DFT results

WC(11-20)/ferroelectric orthorhombic ZrO2(210) junction | r²SCAN+rVV10 | minimum distance across the interface d_min: 1.98 Å | potential step due to the interface dipole: 1.38 eV
YbSi2(11-20)/ZrTe2(0001) junction | r²SCAN+rVV10 | work of interfacial separation: 0.60 J/m2 | minimum distance across the interface d_min: 3.41 Å | contact potential difference (CPD): -1.05 eV
S replacing Ge or Si at the interface between Si0.5Ge0.5 and the Si(001) substrate, 1.69×10¹⁴ per cm² | r²SCAN (remark: the alloy is an ordered stand-in) | energy at the Si site in bulk Si0.5Ge0.5 relative to the main interface site: 0.15 eV | energy at the Ge site in bulk Si0.5Ge0.5 relative to the main interface site: 0.04 eV
CuAu3(110)/rhombohedral BaTiO3(11-20) junction | r²SCAN+rVV10 | minimum distance across the interface d_min: 1.87 Å | potential step due to the interface dipole: 0.75 eV
crystalline RuTi/a-ZrO2 stack, interfacial oxygen 4.5 nm⁻² | r²SCAN with HSE06 band edges (remark: a learned potential made the glass; doubtful) | p-SBH: 3.933 eV
TiAl on Ge(110) | r²SCAN with HSE06 band edges (remark: this method failed its lab check) | n-SBH: 0.46 eV | p-SBH: 0.19 eV
BaAu2O4(112)/CaF2(110) heterointerface | r²SCAN+rVV10 with HSE06 band edges | valence band lineup (BaAu2O4 measured from CaF2): 2.73 eV | conduction band lineup (BaAu2O4 measured from CaF2): -3.76 eV
single-layer Bi2Se3 on an AuAl2(111) electrode | r²SCAN+rVV10 with HSE06 band edges (remark: this method failed a lab check: a barrier's change between two contacts, against spectra) | p-SBH: 1.953 eV
Pt2Si(100)/Nb2O5(001) junction | r²SCAN+rVV10 (remark: this method failed a lab check: work of separation) | work of interfacial separation: 0.64 J/m2
LaMg(100)/K2HgO2(001) junction | r²SCAN+rVV10 | minimum distance across the interface d_min: 2.21 Å | potential step due to the interface dipole: -0.54 eV
Lu2O3(110)/Nb(110) junction | r²SCAN+rVV10 (remark: this method missed its lab check) | bulk static εr of the film material along the surface normal: 11.8 | bulk-crystal electronic permittivity of the film material in the film's out-of-plane direction: 3.94
crystalline W on amorphous Al2O3 | r²SCAN with HSE06 band edges (remark: a learned potential made the glass; doubtful) | p-SBH: 3.88 eV
interface of AgTa0.25Nb0.75O3 with Sr0.5Pb0.5TiO3 on GdScO3(001) | a dielectric-dependent hybrid + SOC (remark: this method failed a lab check: barrier for electrons) | conduction band lineup (Sr0.5Pb0.5TiO3 measured from AgTa0.25Nb0.75O3): 0.490 eV
cubic ZrO2(111) covered by V2B3(010) | r²SCAN+rVV10 with HSE06 band edges (remark: this method failed a lab check: a barrier's change between two metals on one substrate) | n-SBH: 1.43 eV | p-SBH: 3.56 eV
V3Si on Si(110), with segregated Sr | r²SCAN with HSE06 band edges (remark: this method failed its lab check) | n-SBH: 0.61 eV | p-SBH: 0.51 eV
Hg0.5625Zn0.4375Se/Hg0.4375Zn0.5625Se on InP(001) | HSE06 + SOC | conduction band lineup (Hg0.4375Zn0.5625Se measured from Hg0.5625Zn0.4375Se): 0.209 eV | valence band lineup (Hg0.5625Zn0.4375Se measured from Hg0.4375Zn0.5625Se): 0.087 eV | calculated Eg(Hg0.5625Zn0.4375Se): 0.690 eV | calculated Eg(Hg0.4375Zn0.5625Se): 0.986 eV
interface of β-(Al0.125Ga0.875)2O3 with β-Al0.75In0.25GaO3 on β-(Al0.125Ga0.875)2O3(−201) | a dielectric-dependent hybrid + SOC | conduction band lineup (β-Al0.75In0.25GaO3 measured from β-(Al0.125Ga0.875)2O3): 0.337 eV | calculated Eg(β-(Al0.125Ga0.875)2O3): 5.306 eV | calculated Eg(β-Al0.75In0.25GaO3): 5.570 eV
Ga(010) deposited on ZrO2(100) (polar orthorhombic hafnia structure) | r²SCAN+rVV10 (remark: this method failed a lab check: a work of adhesion's change between two substrates) | work of separation (WoS): 0.85 J/m2 | work of adhesion (capped at twice the metal surface energy): 0.85 J/m2 | contact angle θ: 111 °
Fe3Hf/a-HfO2 stack | r²SCAN (remark: a learned potential made the glass) | vacuum work function of the separated metal slab: 3.655 eV | unrelaxed W_sep: 3.400 J/m2
La3In/CdSe(000-1) Schottky contact | r²SCAN with HSE06 band edges (remark: this method failed its lab check) | n-SBH: -0.37 eV | p-SBH: 1.79 eV
ReY/a-ZrO2 stack | r²SCAN (remark: a learned potential made the glass) | vacuum work function of the separated metal slab: 3.115 eV | unrelaxed W_sep: 3.695 J/m2
CdCN2(11-20)/LuNbO4(110) heterointerface | r²SCAN+rVV10 with HSE06 band edges | valence band lineup (CdCN2 measured from LuNbO4): 1.27 eV | conduction band lineup (CdCN2 measured from LuNbO4): -0.34 eV
PbRu on amorphous SiO2 | r²SCAN with HSE06 band edges (remark: a learned potential made the glass; doubtful) | p-SBH: 5.164 eV
Nb2AlC/diamond(110) Schottky contact | r²SCAN | interfacial energy γ: 2.38 J/m2